* a-SiO2 (4.1 OH/nm²), N atom (in C8H26N4Zr; bonded to 2 C and Zr; one of 2 alike) of reacted Zr(NMe2)4 (turned into C8H26N4Zr (with H2 from the slab, on O)), surface concentration Γ = 0.69 nm⁻²: r2SCAN+rVV10 (remark: one small patch, and a learned potential made the glass; the surface is metastable, as it has a lower form; other products may be lower) shortest bond length N-C 1.44 Å, longest bond length N-C 1.45 Å, bond length N-Zr 2.06 Å, height above the adsorbate-free surface's top heavy atom 1.6 Å
* bare Mo(110), N atom (in C2H6N; bonded to 2 C, and to 2 Mo of the surface) of the adsorbed product of the step Ti(NMe2)4 → Ti(NMe2)3* + NMe2*, coverage 0.89 per nm²: r2SCAN+rVV10 (remark: the product may have lower forms) shortest bond length N-C 1.46 Å, longest bond length N-C 1.47 Å, shortest bond length N-Mo (to the surface) 2.20 Å, longest bond length N-Mo (to the surface) 2.24 Å, height above the adsorbate-free surface's top heavy atom 1.9 Å
* bare monoclinic HfO2(-111), N atom (in C9H17HfN2; bonded to 2 C and Hf, and to Hf of the surface; one of 2 alike) of the adsorbed product of the step HfCp(NMe2)3 → Hf(C5H5)(NMe2)2* + NMe2*, coverage 0.76 per nm²: r2SCAN+rVV10 (remark: the product may have lower forms) shortest bond length N-C 1.46 Å, longest bond length N-C 1.47 Å, bond length N-Hf 2.24 Å, bond length N-Hf (to the surface) 2.29 Å, height above the adsorbate-free surface's top heavy atom 1.3 Å
* amorphous Al2O3 with 7.2 OH per nm², N atom (bonded to 2 C and Mo) of intact adsorbed Mo(NMe2)4, coverage 0.90 per nm²: r2SCAN+rVV10 (remark: one small patch, and a learned potential made the glass; the surface is metastable, as it has a lower form; at best metastable, as a reacted form is lower) shortest bond length N-C 1.46 Å, longest bond length N-C 1.47 Å, bond length N-Mo 1.91 Å, height above the adsorbate-free surface's top heavy atom 2.9 Å
* β-Si3N4(0001) with 6.0 NH2 and 6.0 NH per nm², N atom (in C12H30HfN3; bonded to 2 C and Hf; accepting an H bond from N; one of 3 alike) of the adsorbed product of the step N-H* + Hf(NEt2)4 → N-Hf(NEt2)3* + HNEt2, coverage 0.67 per nm²: r2SCAN+rVV10 (remark: the product may have lower forms) shortest bond length N-C 1.46 Å, longest bond length N-C 1.47 Å, bond length N-Hf 2.14 Å, hydrogen-bond length from H to its acceptor (accepted from N) 2.16 Å, height above the adsorbate-free surface's top heavy atom 2.4 Å
* adsorbate-free W (110) facet, N atom (in C6H18N3Ti; bonded to 2 C and Ti, and to W of the surface; one of 2 alike) of the adsorbed product of the step Ti(NMe2)4 → Ti(NMe2)3* + NMe2*, surface concentration Γ = 0.88 nm⁻²: r2SCAN+rVV10 (remark: the product may have lower forms) shortest bond length N-C 1.47 Å, longest bond length N-C 1.48 Å, bond length N-Ti 2.13 Å, bond length N-W (to the surface) 2.20 Å, height above the adsorbate-free surface's top heavy atom 2.4 Å
* pristine RuAl (110) facet, N atom (bonded to 2 C and Ta; one of 3 alike) of intact adsorbed Ta(NMe2)5, surface concentration Γ = 1.00 nm⁻²: r2SCAN+rVV10 (remark: at best metastable, as a reacted form is lower) shortest bond length N-C 1.45 Å, longest bond length N-C 1.46 Å, bond length N-Ta 2.10 Å, height above the adsorbate-free surface's top heavy atom 3.1 Å
* hydroxylated monoclinic ZrO2(-111), with 4.5 bridging OH per nm², N atom (in C7H12HfNO; bonded to 2 C and Hf, and to Zr of the surface) of the adsorbed product of the step O-Hf(C5H5)(NMe2)2* + H2O → O-Hf(C5H5)(NMe2)(OH)* + HNMe2 (earlier: HfCp(NMe2)3 binds at O-H and loses NMe2 as HNMe2), coverage 0.75 per nm²: r2SCAN+rVV10 (remark: the product may have lower forms) shortest bond length N-C 1.47 Å, longest bond length N-C 1.48 Å, bond length N-Hf 2.18 Å, bond length N-Zr (to the surface) 2.50 Å, height above the adsorbate-free surface's top heavy atom 1.2 Å